Q: What does rSCAN give for a two-dimensional crystal of BiS$_{3}$Sb (constrained to the BiSbSe$_{3}$ lattice)?
A: The computed band gap is 0.79 eV.

Q: What does HSE06@PBE give for aphthitalite (K$_{3}$NaO$_{8}$S$_{2}$)?
A: The computed band gap is 7.47 eV.

Q: What does AM05 give for θ-alumina (C2/m, monoclinic) ([010], [100] shear strain component = +3%)?
A: The computed band gap is 4.43 eV.
As measured, unstrained Al2O3 (θ, C2/m) has a band gap of 7.4 eV.

Q: What does WC give for cubic Laves phase LaNi$_{2}$ (under biaxial strain of -4.5% in the (001) plane, other dimensions fixed)?
A: The computed band gap is 0.00 eV.
In experiments on unstrained LaNi2 (phase not stated), the band gap is 0 eV (a metal, no gap).

Q: What does r²SCAN+D3(BJ) give for Ge$_{2}$NbSb (P3m1, trigonal)?
A: The computed band gap is 0.00 eV.

Q: What does r²SCAN give for 2H-GeSi?
A: The computed band gap is 0.67 eV.
As measured, Si0.5Ge0.5 (alloy, amorphous) has an optical gap of 1.43 eV (film, hydrogenated a-Si,Ge:H, about 50 at.% Ge, magnetron sputtered, Tauc plot).

Q: What does HSEsol give for ScTaO4 (C2/c)?
A: The computed band gap is 5.28 eV.

Task: estimate the HSE06@PBE result for InGaAlP3 (P3m1) (-1% biaxial strain in the (10-10) plane).
Answer: computed band gap 1.88 eV